r²SCAN+SOC run on Ca2PdGe in #38 finished: density of states within about 0.2 eV of the Fermi energy = 0.557 states/eV per atom, mean magnitude of the group velocity on the Fermi surface = 4.024 10⁵ m/s
LDA run on Fe3Al2Ge in P-3m1, on the lattice of Fe3Al2Si finished: density of states within about 0.2 eV of the Fermi energy = 0.886 states/eV per atom, spin polarization P close to the Fermi level = -40.50 %, maximum local spin moment = 0.392 μB
SG4 run on Cu2GeTe3 (copper germanium telluride) in #44 finished: density of states within about 0.2 eV of the Fermi energy = 0.176 states/eV per atom
HSE12 run on Ni2AgAl3 in #123 finished: density of states within about 0.2 eV of the Fermi energy = 0.216 states/eV per atom